Simulation summary

[GGA-PBEsol] Sc₂FeGa₄Sn₂ (I4/mmm), +0.75% biaxial strain in the (001) plane: energy relative to the unstrained structure = 1.028 meV atom⁻¹, average in-plane stress (tensile positive) = 1.266 GPa
[BLYP] PtCoGeSi (Pm): formation energy = -0.31 eV/atom